Calculated properties

| Formula | Symmetry | Method | Shear modulus [GPa] | Young's modulus [GPa] |
|---|---|---|---|---|
| Ti6Ni7 | I4/mmm | r²SCAN | 51 | 139 |
| KAgSe | P4/nmm | r2SCAN+rVV10 | 15 | 40 |
| Zr4AlGe | I422 | r²SCAN | 74 | 183 |
| Li4Ni3Ti5O16 | Cm | r2SCAN+U | 69 | 178 |
| Cu3Ga3SnSe8 | P-4 | r²SCAN | 28 | 70 |
| ordered Mg0.75Hg0.25Te | P-43m | r2SCAN+rVV10 | 13 | 35 |
| Cu5Ag | P4/mmm | r²SCAN | 44 | 121 |
| ScZr2In | P4/mmm | r2SCAN+rVV10 | 42 | 109 |
| Ag2MgSiO4 | I-4 | r2SCAN+rVV10 | 16 | 45 |
| CaSbO2Cl | P21/m | r2SCAN+rVV10 | 24 | 62 |
| Cu4TiTe4 | P-43m | r2SCAN+rVV10 | 26 | 70 |
| CsAsCl4 | Pbcm | r²SCAN | 4 | 11 |